We ran r2SCAN+rVV10 on an isolated Ru atom on Cu(111) precovered with 1/4 monolayer of Cl (remark: this method missed its lab check on metal adatoms; the adatom is metastable, as it's lower once it enters or rearranges the surface; the added element's arrangement is assumed) and found that its adsorption energy from the free atom (negative if bound) is -4.417 eV. We ran r2SCAN+rVV10//rev-vdW-DF2 on a NiI$_{2}$ surface species on NiSi(010) with Ni and Si in the outermost layer (axis lengths b < a < c) (remark: the same calculation in rev-vdW-DF2 missed its lab check on binding energies) and found that its harmonic free energy of adsorption at 10 Pa (200 °C) is -2.95 eV, its harmonic free energy of adsorption at 10 Pa (300 °C) is -2.67 eV and its harmonic free energy of adsorption at 10 Pa (400 °C) is -2.40 eV. When the aqueous cleavage of the Si-H bond of Si(OSiH3)(SiH3)2-H (a cluster model of silicon's native oxide) by water (helped by H3PO4) (3 further explicit waters, etchant at 1 mol/L, associative path) is calculated with r2SCAN-D4/SMD//B3LYP-D4 (remark: this method missed its lab check), the Gibbs energy of the reactant complex relative to the separated reactants (25 °C) is 22.9 kJ/mol, the Gibbs energy of the first transition state relative to the separated reactants (Si-O forms, 25 °C) is 86.1 kJ/mol, the Gibbs energy of the first intermediate relative to the separated reactants (adduct, 25 °C) is 76.2 kJ/mol, the Gibbs energy of the second intermediate relative to the separated reactants (adduct, 25 °C) is 82.6 kJ/mol, the Gibbs energy of the third transition state relative to the separated reactants (Si-H breaks and 2 H transfers, 25 °C) is 84.7 kJ/mol and the Gibbs energy of the product complex relative to the separated reactants (25 °C) is -49.6 kJ/mol. We ran rev-vdW-DF2 on CH$_{3}$OH on Cp-precovered Ir(111) (1.9 Cp/nm²) (slab cell with a surface area of 1.61 nm²) (remark: the layer has a lower arrangement that the search missed) and found that its longest C-H bond length within the adsorbate is 1.11 Å, its C-O bond length within the adsorbate is 1.43 Å and its O-H bond length within the adsorbate is 0.99 Å. We ran dielectric-dependent range-separated hybrid r2SCAN on a vanadium-substituted W site in free-standing monolayer 2H-WSe$_{2}$ (remark: a charge is only barely stable; such values missed their lab check) and found that its transition level above valence band (+1/0) is 0.12 eV, its transition level below conduction band (+1/0) is 2.46 eV and its transition level relative to the vacuum level (+1/0) is -5.65 eV. We ran r2SCAN ΔSCF on HSE06 geometries on a Si atom (bonded to 1 H at 1.47 Å, 1 O at 1.78 Å and 2 C at 1.85 Å; 0.7 Å from the defect's centre; 0.1 Å into the 4H-SiC from the interface) at a Si dangling bond (backed by three C) with added H (charge +1; spin moment 1 μB; 0.5 Å into the amorphous SiO2 from the interface) in a stack of SiO2 on 4H-SiC(1-100) (remark: atoms' shifts narrowly missed their lab check; one small model of the interface; the mean of any spin-split line; the defect has rebonded away from its first site; the frozen core made Si's shifts 12% too large in test molecules) and found that its core-level Si 2p binding-energy shift (relative to the same atom without the defect) is 1.94 eV. When the β polymorph of Ga$_{2}$O$_{3}$ (C2/m) with 6.3×10²⁰ bismuth atoms per cm³ in place of 1.67% of its gallium atoms (ordered array of neutral impurities, 6 nearest-neighbor O, pure host's r2SCAN lattice, spin-orbit coupling neglected) is calculated with TASK on r2SCAN geometries (remark: not checked against measurements), the dopant scattering potential for electrons (rms matrix element times cell volume, between states 0.56 Å⁻¹ apart and 0.92 eV from the band edge) is 99 eV Å³. When O_i close to the Ge(001)–GeO$_{2}$ boundary (interface 1, 1.2 Å into the Ge, coordinated by 2 Ge in charge state 0 and 2 Ge in charge state -2, Fermi level at the valence-band maximum of Ge, relative to the O$_{2}$ molecule) is calculated with HSE06 (remark: one site in one model; its rebonding leaves an atom further out short of a bond; its depth differs with its charge; not checked against measurements), the formation energy (charge -1) is -0.52 eV. When the gas-phase ligand exchange WOF4 + SiH2Cl2 → WH(O)F3 + SiHCl2F is calculated with PW6B95-D3(BJ)//ωB97X-D3(BJ) (ωB97X-V for some structures) (remark: not checked against measurements), the activation enthalpy at 298 K (from separated reactants, singlet path) is 66.6 kJ/mol. When a Zn atom (bonded to 4 O; 3.49 Å from the defect) at interstitial H (charge -1; as H on metal; nearest metals Zn at 1.7 Å, Zn at 1.7 Å, Zn at 2.1 Å, Zn at 2.6 Å and In at 3.1 Å) in amorphous ternary oxide containing indium and zinc in a mole ratio of 1 to 5 is calculated with HSE06 on r2SCAN geometries (remark: such values missed their lab check; a learned potential made the glass; usually not the lowest form at this charge), the quadrupole coupling C_Q of ⁶⁷Zn is 12.5 MHz. We ran r2SCAN molecular dynamics on the recoil ejection of OH from the surface of HBr-modified monoclinic HfO$_{2}$($\bar{1}$11) (0.8 HBr/nm², starting from the bare surface) (T = 0 K, supercell area 1.31 nm², one trajectory following a 7.527 eV outward normal recoil of the whole OH species, with its O atom 1.11 Å deeper than the topmost atom and 2 O–Hf bonds to the surface) and found that its rise of the OH (at 5.97 fs) is 0.54 Å, its rise of the OH (at 12.69 fs) is 1.06 Å, its rise of the OH (at 20.54 fs) is 1.57 Å, its rise of the OH (at 29.46 fs) is 2.04 Å, its rise of the OH (at 41.46 fs) is 2.56 Å and its rise of the OH (at 54.62 fs) is 3.04 Å. We ran LAK on r2SCAN geometries on an O atom (bonded to 3 In and 1 Zn; 3.13 Å from the defect) at an O vacancy with one H 3.3 Å away (charge -1; as H on metal; the missing O was bonded to 2 Ga and 1 Zn; the metals nearest to the vacant site are In at 1.5 Å, Ga at 1.8 Å, Zn at 2.1 Å, In at 3.2 Å and Ga at 3.3 Å) in amorphous phase of In-Ga-Zn-O with 1:2:1 cation stoichiometry (remark: such values missed their lab check; a learned potential made the glass; metals trap two of the electrons, and in HSE06 such forms are almost never as stable as charge +1) and found that its quadrupole coupling C_Q of ¹⁷O is 3.59 MHz. We ran r2SCAN on an O atom (bonded to 2 Ga and 1 Zn; 3.75 Å from the defect) at interstitial H (charge -1; as a hydroxyl; nearest metals Ga at 2.5 Å, Zn at 2.5 Å, Zn at 2.5 Å, Zn at 2.6 Å and Ga at 2.7 Å) in amorphous ternary oxide containing gallium and zinc in a mole ratio of 2 to 1 (remark: not checked against measurements; a learned potential made the glass; metals trap two of the electrons; includes a lasting rearrangement of the glass; without the cell's charged background, about 0.2 eV higher per unit of positive charge; with the core hole its sign may differ) and found that its initial-state O 1s binding-energy shift (relative to its element's mean in the defect-free film) is 0.03 eV and its initial-state O 1s binding-energy shift (relative to the same atom without the defect) is 0.15 eV. We ran harmonic transition-state theory on optB88-vdW//rev-vdW-DF2 on the bond scission of adsorbed CH$_{2}$NC that gives CH$_{2}$* and CN* on the Si-terminated (110) surface of Mo$_{5}$Si$_{3}$ (remark: the same calculation in rev-vdW-DF2 missed its lab check on barriers) and found that its log10 of the forward rate constant in s⁻¹ (200 °C) is 0.5, its log10 of the forward rate constant in s⁻¹ (300 °C) is 2.5, its log10 of the forward rate constant in s⁻¹ (400 °C) is 4.0 and its log10 of the backward rate constant in s⁻¹ (300 °C, per site at unit coverages) is -1.6. When the reaction Mg(C2H5)* + F* → Mg vacancy + MgF(C2H5)(g) at a top Mg atom (originally bonded to 5 F) on MgF$_{2}$(110) (1.58 nm² slab cell) is calculated with ωB97M-V//r2SCAN+rVV10 (remark: not checked against measurements), the desorption energy of the etch product is 4.52 eV. We ran PBEsol on rescaled r2SCAN geometries on an isolated 0.64 nm thick (110) slab of OsAl (Pm$\bar{3}$m) (number of atomic layers: 3, T: 300 K, transport axis: [1$\bar{1}$0]) (remark: not checked against measurements) and found that its ballistic conductance per width is 8.74 G₀/nm, its ballistic conductance per cross-sectional area is 1.07 ×10¹⁵ S/m², its ratio to the bulk's ballistic conductance per area is 0.778 and its ratio to the bulk's conductivity (at the same constant relaxation time) is 0.546. We ran ωB97M-V/SMD//B3LYP-D4 on aqueous Si-Ge scission with F⁻ as the etching species (SiF$_{3}$-Ge(GeH$_{3}$)$_{3}$ cluster for SiGe) (3 added explicit waters, c(etchant) = 1 mol/L, along the associative path) (remark: this method missed its lab check) and found that its Gibbs energy of the fourth intermediate relative to the separated reactants (with the bond broken and a new group on the center, 25 °C) is -3.4 kJ/mol, its Gibbs energy of the fifth transition state relative to the separated reactants (H transfer, 25 °C) is -0.7 kJ/mol and its Gibbs energy of the product complex relative to the separated reactants (25 °C) is -107.0 kJ/mol. We ran HSE06 on a V_N–F complex near the Si(001)/Si$_{3}$N$_{4}$ interface (3.7 Å from interface 1 on the amorphous Si$_{3}$N$_{4}$ side) (remark: one site in one model; this method missed its lab check) and found that its isotropic Si-29 hyperfine coupling of the atom with the most spin (charge state +1) is -341.5 MHz. When an O atom (bonded to 1 In and 2 Ga at 1.84 to 2.14 Å) in amorphous phase of In-Ga-Zn-O with 2:3:1 cation stoichiometry (pristine, quenched model 8) is calculated with r2SCAN (remark: such values missed their lab check; a learned potential made the glass), the quadrupole coupling C_Q of ¹⁷O is 5.42 MHz and the field-gradient asymmetry η is 0.09. We ran RPBE//r2SCAN+rVV10 on the etch step H2O2(g) → H2O (near the surface, with no covalent bond to it) + O (on the site's own Si and its neighbour Si), with the surface's Si-Si (the named bond) parted (the first reaction of H2O2 near the Si-Si chain bond of (*Si)(*SiH)2SiH) on Si(110), with one H on each top Si atom (1.25 nm² cell) (remark: r2SCAN+rVV10 missed its lab check on barriers; another bond may react more easily) and found that its activation barrier (from the adsorbed state) is 0.78 eV, its transition-state energy (relative to the separated reactants) is 0.85 eV, its reverse barrier is 4.85 eV and its overall barrier (largest rise from any state to a later one) is 0.85 eV. We ran r2SCAN ΔSCF on r2SCAN+rVV10 geometries on an O atom (bonded to C and Ti, and to Al of the surface; O-C 1.45 Å, O-Ti 1.95 Å, O-surface Al 1.84 Å) of intact adsorbed Ti(OiPr)4 on non-crystalline Al$_{2}$O$_{3}$ carrying 7.2 OH per nm² of surface (areal coverage of 0.45 per square nanometer) (remark: its lab check passed, but had no case like this; one small patch, and a learned potential made the glass; the surface is metastable, as it has a lower form; a bond of the surface opens) and found that its core-level O 1s binding energy (from the vacuum level of the adsorbate-free surface, calibrated to one measured line) is 537.41 eV, its core-level O 1s binding-energy shift (relative to the substrate's own line) is 1.38 eV, its initial-state part of the O 1s shift (relative to the substrate's own line) is 1.56 eV and its final-state (screening) part of the O 1s shift (relative to the substrate's own line) is -0.18 eV. When gaseous CBr2I (name: dibromoiodomethyl radical) is calculated with binary-encounter-Bethe (BEB) theory on G0W0 levels//ωB97X-D3(BJ) (remark: not checked against measurements), the total electron-impact ionization cross section at 70 eV is 15.8 Å², the total electron-impact ionization cross section at 100 eV is 14.6 Å², the total electron-impact ionization cross section at 200 eV is 10.8 Å², the total electron-impact ionization cross section at 500 eV is 6.03 Å² and the total electron-impact ionization cross section at 1000 eV is 3.57 Å². When diffusion of the pair of substitutional Si and a vacancy on Ta sites along the Σ7 (21-30) twin boundary in WC-type TaN is calculated with PBEsol (remark: not checked against measurements), the migration barrier (along [0001]) is 3.55 eV and the migration barrier (along [4-510]) is 5.75 eV. We ran r2SCAN + T-matrix on F incorporated on the P sublattice (FP) in gallium phosphide (GaP) (q = +2, with off-site relaxation of the fluorine atom) (remark: not checked against measurements; the defect's scattering is probably a little low; a charged defect's resonance can depend on the cell's size) and found that its lowest resonant phonon-scattering frequency (sharp or broad, from the scattering phase shifts) is 2.5 THz. We ran r2SCAN+rVV10 on one CO2 molecule in borosilicate glass (Si$_{30}$B$_{8}$O$_{72}$ model, Si:B = 15:4) (at rest in the lowest-energy site of one cell, centered 2.67 Å from the nearest atom of the pristine glass, shortest contact O–B 2.75 Å) (remark: the glass is a bond-switching model; a lower site may be missing) and found that its harmonic wavenumber of the guest with the glass held still (highest mode) is 2410 cm-1, its harmonic wavenumber of the guest with the glass held still (2nd highest mode) is 1350 cm-1, its harmonic wavenumber of the guest with the glass held still (3rd highest mode) is 640 cm-1, its harmonic wavenumber of the guest with the glass held still (4th highest mode) is 630 cm-1, its harmonic wavenumber of the guest with the glass held still (5th highest mode) is 150 cm-1 and its harmonic wavenumber of the guest with the glass held still (6th highest mode) is 120 cm-1. When the reaction Co(tmeda)Cl2* → Co(tmeda)Cl* + Cl* on Si-terminated CoSi2(111) precovered with 8.1 H per nm² (1.49 nm² cell, tmeda: tetramethylethylenediamine) is calculated with rev-vdW-DF2 (remark: this method missed its lab check on clean surfaces' barriers; the layer has a lower arrangement that the search missed; the barrier may be far too high, as the path may not begin at the reactant's lowest pose; the barrier may be far too high, as the top wasn't joined to the reactant; no saddle, as the path falls straight to the products), the energy of the proposed path's top relative to the gas-phase reactant is -2.22 eV. When a perfect crystal of fluorite NiSi2 (pulled normal to (111) at 0 K with the lateral lattice held and no shear, in its smallest cell, which allows no slip) is calculated with r2SCAN, the mean lateral stress (at the highest normal stress, tension positive) is 11.6 GPa. When a regular Si-Si bond with added F near the interface of SiO2 on relaxed Si0.25Ge0.75(001) (0.7 Å into the Si0.25Ge0.75 from interface 2) is calculated with HSE06 (remark: one site in one model; the passivant doesn't stay bonded at the defect; the defect moves or rebonds away from this site; this method missed its lab check), the transition level above valence band of Si0.25Ge0.75 (+1/-1) is 0.14 eV. We ran B3LYP-D4/C-PCM on the first intermediate of Si-O bond rupture by H2O in SiF$_{3}$-OSiH$_{3}$ (cluster representation of SiO$_{2}$) in aqueous solution (1 further explicit water, in pure water, associative path; at this point: adduct) and found that its Si-O distance (bond to the leaving group) is 1.629 Å. We ran r2SCAN on Ce on Ga's site in GaAl3P4 (P-43m) (an ordered alloy) and found that its distance from the Ce atom to its nearest neighbour, P (charge +1) is 2.66 Å, its displacement of the Ce atom from the lattice site (charge +1) is 0.12 Å, its distance from the Ce atom to its nearest neighbour, P (charge 0) is 2.72 Å and its displacement of the Ce atom from the lattice site (charge 0) is 0.08 Å. We ran r2SCAN on an extra Pd atom in amorphous HfO2 (charge +1, Fermi level at mid-gap, mean over cells' lowest sites) (remark: not checked against measurements; a learned potential made the glass; the glass settled further in some cells) and found that its solution energy (against bulk Pd) is 1.90 eV and its solution energy (against a free Pd atom) is -2.19 eV. We ran PBEsol at r2SCAN's lattice on an interstitial H atom neighboring P incorporated on the Te sublattice (H$_{i}$–P$_{Te}$) in cadmium telluride (CdTe) (charge 0, C3v symmetry, local vibrational mode: the highest of 4, mainly a stretch of P-H) (remark: the structure may be metastable in r2SCAN) and found that its harmonic wavenumber (64-site cell, one k-point) is 2189 cm-1.